| crystal | system | method | result |
|---|---|---|---|
| gaseous InMe3(CO)⁺ | doublet, cation of: carbonyltrimethylindium | ωB97X-D3(BJ) | highest Hirshfeld spin population on one methyl ligand 0.79; Hirshfeld spin population on the carbonyl ligand 0.00 |
| gaseous BMe3(NMe3)⁺ | doublet, cation of: trimethyl(trimethylamine)boron | ωB97X-D3(BJ) | highest Hirshfeld spin population on one methyl ligand 0.69; Hirshfeld spin population on the trimethylamine ligand 0.03 |
| gaseous SiMe3(CH2Ph)⁺ | doublet, cation of: (benzyl)trimethylsilane | ωB97X-D3(BJ) | highest Hirshfeld spin population on one methyl ligand 0.03; Hirshfeld spin population on the benzyl ligand 0.86 |
| gaseous AlMe2(OSiH3)⁺ | doublet, cation of: dimethyl(siloxo)aluminium | ωB97X-D3(BJ) | highest Hirshfeld spin population on one methyl ligand 0.69; Hirshfeld spin population on the siloxo ligand 0.03 |